Calculated properties

MgCu5Sn [P4/mmm]
functional: PET-OMat-S (machine-learned potential)
remark: without LO-TO splitting
highest zone-center phonon frequency: 316 cm⁻¹

GaAl4AsSb4 [R3m]
functional: PET-OMAD-S (machine-learned potential)
remark: without LO-TO splitting
highest zone-center phonon frequency: 347 cm⁻¹

Zn6Se4TeS [C222]
functional: SevenNet-l3i5 (machine-learned potential)
remark: without LO-TO splitting
highest zone-center phonon frequency: 267 cm⁻¹

CdHg3S2Te2 [R3m]
functional: PBEsol
remark: without LO-TO splitting
highest zone-center phonon frequency: 264 cm⁻¹

MoCoGaC [P63mc]
functional: HISS
remark: without LO-TO splitting
highest zone-center phonon frequency: 658 cm⁻¹

PdAu2In4 [R-3m]
functional: PBEsol
remark: without LO-TO splitting
highest zone-center phonon frequency: 183 cm⁻¹

FeRh6Pd [Pmm2]
functional: MACE-MPA-0 (machine-learned potential)
remark: not the ground state; without LO-TO splitting
highest zone-center phonon frequency: 225 cm⁻¹

Ba4Ga3Pb [Pmm2]
functional: MACE-MPA-0 (machine-learned potential)
remark: without LO-TO splitting
highest zone-center phonon frequency: 154 cm⁻¹

MgAg2MoSe4 [I-4]
functional: HSE12s
remark: not the ground state; without LO-TO splitting
highest zone-center phonon frequency: 276 cm⁻¹

Na2Ge4O9 [Pca21]
functional: r²SCAN
remark: without LO-TO splitting
highest zone-center phonon frequency: 896 cm⁻¹

CdSbO2Cl [C2/m]
functional: PBEsol
remark: without LO-TO splitting
highest zone-center phonon frequency: 573 cm⁻¹

Na5CuAs2 [R-3m]
functional: MACE-MPA-0 (machine-learned potential)
remark: without LO-TO splitting
highest zone-center phonon frequency: 277 cm⁻¹

TiTa3Nb2Ru6 [P4mm]
functional: SevenNet-l3i5 (machine-learned potential)
remark: without LO-TO splitting
highest zone-center phonon frequency: 201 cm⁻¹

Eu2PtCuAl4 [Amm2]
functional: PBEsol
remark: without LO-TO splitting
highest zone-center phonon frequency: 342 cm⁻¹

C7H13Cl2N [P212121], at 2 GPa
functional: r2SCAN+D3(BJ)
remark: without LO-TO splitting
highest zone-center phonon frequency: 3161 cm⁻¹

La4RhZn3 [Pmm2]
functional: PET-MAD-S 1.6 (machine-learned potential)
remark: doubtful: it relaxed to a cell whose proportions differ from the given one's by over 8%; without LO-TO splitting
highest zone-center phonon frequency: 156 cm⁻¹

Ta2Pd [I4/mcm]
functional: EAM (force field)
remark: without LO-TO splitting
highest zone-center phonon frequency: 253 cm⁻¹

PtPd2Au [P4/mmm]
functional: HSE12s+SOC
remark: without LO-TO splitting
highest zone-center phonon frequency: 199 cm⁻¹

Sn5SiC4 [Cm]
functional: PET-MAD-S 1.6 (machine-learned potential)
remark: without LO-TO splitting
highest zone-center phonon frequency: 1167 cm⁻¹

C8H18N2Te4 [C2/m], at 1 GPa
functional: r2SCAN+D3(BJ)
remark: without LO-TO splitting
highest zone-center phonon frequency: 3127 cm⁻¹

Pd6AuCu2Sn3 [Pmmm], -2.25% biaxial strain in the (010) plane, other dimensions held
functional: PBEsol
remark: without LO-TO splitting
highest zone-center phonon frequency: 229 cm⁻¹

tetragonal CHN [I4mm], at 1 GPa
functional: LDA
remark: without LO-TO splitting
highest zone-center phonon frequency: 2866 cm⁻¹

Fe2Se3O12 [P21/c]
functional: r²SCAN
remark: not the ground state; without LO-TO splitting
highest zone-center phonon frequency: 978 cm⁻¹

CuInSbSe4 [Imma]
functional: SevenNet-0 (machine-learned potential)
remark: without LO-TO splitting
highest zone-center phonon frequency: 168 cm⁻¹

YRuAu [Imma]
functional: PET-OMat-S (machine-learned potential)
remark: without LO-TO splitting
highest zone-center phonon frequency: 233 cm⁻¹

ZrSnSe2Te2 [P2/m]
functional: r2SCAN+D3(BJ)
remark: without LO-TO splitting
highest zone-center phonon frequency: 231 cm⁻¹

Na2LaYS4 [I-4m2]
functional: PET-MAD-S 1.6 (machine-learned potential)
remark: without LO-TO splitting
highest zone-center phonon frequency: 249 cm⁻¹

SnZn2SeS2 [C2/m]
functional: PBEsol
remark: without LO-TO splitting
highest zone-center phonon frequency: 316 cm⁻¹

CSe2 [Pnma]
functional: r2SCAN+D3(BJ)
remark: without LO-TO splitting
highest zone-center phonon frequency: 1323 cm⁻¹

CdAl8 [I4/mmm]
functional: PET-MAD-S 1.6 (machine-learned potential)
remark: without LO-TO splitting
highest zone-center phonon frequency: 295 cm⁻¹

TiTe3Se [Ama2]
functional: SevenNet-l3i5 (machine-learned potential)
remark: without LO-TO splitting
highest zone-center phonon frequency: 223 cm⁻¹

Sr2RuPd3Ga4 [P-4m2]
functional: PET-OMat-S (machine-learned potential)
remark: without LO-TO splitting
highest zone-center phonon frequency: 225 cm⁻¹